Calculations on RhGeAs (P2$_1$/c) (start: HSE06) with G₀W₀@HSE06 with spin-orbit coupling yield an energy margin of the class assignment at the G0W0 level of 0.25 eV and an E$_{inv}$ (G0W0, negative for inverted bands) of 0.25 eV.

Calculations on La$_3$RhO$_6$ (R$\bar{3}$) with DFT (r2SCAN) yield a r2SCAN-BTE κ$_l$ ∥ a at 300 K of 6.18 W/m·K, a κ$_L$ along b at 300 K (r2SCAN, phonon BTE) of 6.18 W/m·K, a c-axis lattice thermal conductivity at 300 K from the Boltzmann transport equation with r2SCAN of 4.22 W/m·K, a phonon MFP at 50% of cumulative κ$_L$ at 300 K from the Boltzmann transport equation with r2SCAN of 73.8 nm, an average lattice thermal conductivity κ$_L$ at 300 K without isotope scattering (Boltzmann transport equation, r2SCAN) of 5.53 W/m·K and a four-phonon scattering fraction for heat-carrying modes at 300 K from the Boltzmann transport equation with r2SCAN of 4.5 %.

Calculations on Sc3Co2Ge3 (Cmcm) with r²SCAN+rVV10 yield a D$_{calc}$ of 5.99 g/cc, an energy relative to the most stable decomposition products of 14 meV per atom, a cohesive energy per atom of 5.10 eV/atom and a total DOS at the Fermi energy of 0.36 per eV per atom.

Calculations on Au$_2$SiF$_8$ (P$\bar{1}$) with r²SCAN+rVV10 yield a volume of 13.0 Å3/atom.

Calculations on Hf3Se2 (I4/mmm) with the Boltzmann equation for a metal (r²SCAN, scaled by Ziman's formula, with PBEsol's spin-orbit correction) yield a phonon contribution to the resistivity at 77 K from Ziman's formula with the r2SCAN functional and any spin-orbit coupling (SOC) correction of 5.81 micro-ohm cm.

Calculations on MgZn7O8 (P3m1) with hybrid DFT (HSE06) yield a computed E$_{gap}$ of 2.84 eV.

With DFT (r2SCAN), we obtain for Li$_2$PdAl (F$\bar{4}$3m) a K$_0$ of 73 GPa.

With DD-r²SCANH with spin-orbit coupling, we obtain for Cu2Ga2TeS3 (C2) a computed E$_{gap}$ of 1.78 eV.

With DFT (r2SCAN), we obtain for Ta$_5$Mo$_3$ (P4/mmm) an E$_{form}$ of -0.17 eV/atom.

With LAK, we obtain for ZnTe (F-43m) an E$_{form}$ of -0.61 eV/atom. In the lab, ZnTe (F-43m) shows a formation enthalpy of -28.1 kcal/mol, or -0.609 eV/atom (298 K).

Calculations on the (110) surface of AgCd2AlSe4 (I-42m) with DFT (r2SCAN) yield a specific surface energy of 0.40 J m⁻².

With r²SCAN, for the best-conducting or the mean polarisation, we obtain for Zr$_6$NiGa$_2$ (P$\bar{6}$2m) (remark: above a zero of ε1 at 3.13 eV that is too damped to count) a lowest plasmon energy for the most conductive or the average polarisation of 16.94 eV.

Calculations on ilmenite-type manganese metagermanate (R$\bar{3}$) with r²SCAN with independent particles and HSE06's gap yield an Abbe value of 38.0, a difference in optical absorption threshold between polarizations of 0.38 eV, an IPA optical dielectric constant of 3.78, a theoretical maximum solar cell efficiency for a film 30 nm thick of 0.0 % and a linear absorption coefficient at a wavelength of 589 nm of 0.00 per μm.

With AMSET (on r²SCAN's bands), we obtain for Li2C2 (Immm) a photodiode electron mobility μ$_n$ of 68.9 cm²/(V s) and a hole mobility in the photodiode of 5.3 cm²/(V s).

Calculations on CaMg$_4$Ir (Pmma) with DFT (r2SCAN) yield a modulus of rigidity (G) of 25 GPa and an elastic modulus of 64 GPa.

With DFT (r2SCAN), we obtain for Ga$_4$SnO$_8$ (C2/m) a volume of 11.6 Å3/atom.

Calculations on 4H-zinc(II) sulfide (P6$_3$mc) with r²SCANh yield an E$_{form}$ of -1.03 eV/atom. When ZnS (zinc blende, F-43m) is measured, the formation enthalpy is -49.2 kcal/mol (298 K).

Calculations on carlfriesite (CaTe$_3$O$_8$) with Boltzmann equation in the hybrid HSE06 yield a ratio of coherences' conductivity κ$_C$ to total lattice thermal conductivity at 300 K (Boltzmann equation, HSE06) of 9.15 %, a HSE06 anisotropy ratio (max/min) of the lattice thermal conductivity at 300 K of 2.3, a HSE06 lattice thermal conductivity along the least conductive direction at 300 K of 2.62 W/m·K, a mean phonon Γ/ω (HSE06, 300 K) of 1.7 % and a mean phonon thermal conductivity at 300 K from Boltzmann transport with the HSE06 hybrid functional of 4.07 W/m·K.

With DFT (r2SCAN), we obtain for GeSiO$_4$ (P3$_1$21) a D$_{calc}$ of 3.50 g/cc, an energy relative to the most stable decomposition products of 41 meV per atom and a cohesive energy per atom of 5.70 eV/atom.

With DFT (r2SCAN), we obtain for Sc$_5$SiTe$_5$ (C2/m) a net spin moment of 0.00 μB per atom.

With DFT (PBEsol), we obtain for BaY2S4 (Pnma) (temperature: 300) a PBEsol phonon thermal conductivity in the c direction at 300 K from the Boltzmann transport equation of 2.17 W/m·K.

Calculations on Y7Pt2Se2 (Imm2) with Boltzmann equation in r²SCAN+rVV10 (remark: without scattering by electrons; metallic, and in good metals electrons carry most of the heat; the lattice part leaves out scattering by electrons, so may be too high) yield a κ$_L$ anisotropy (max/min) at 300 K from the r²SCAN phonon BTE of 1.76, a lowest directional κ$_L$ at 300 K (r2SCAN, phonon BTE) of 1.04 W/m·K and an average lattice thermal conductivity at 300 K (r2SCAN+rVV10) of 1.36 W/m·K.

With r²SCAN, for the best-conducting or the mean polarisation, we obtain for HfGe$_2$ (hafnium digermanide) (Cmcm) (wavelength: 633, thickness: 10) (remark: above a zero of ε1 at 0.89 eV that is too damped to count) a lowest plasmon energy for the most conductive or the average polarisation of 18.52 eV.

With DFT (r2SCAN), we obtain for MgTaRh$_2$ (I4/mmm) a K$_0$ of 204 GPa.